Task: estimate the rVV10 result for a neutral Se-site vacancy (next to 3 Hf) in ordered Hf0.75Ti0.25SSe (space group P-3m1) (36-atom cell, from the pure elements).
Answer: E_form 3.38 eV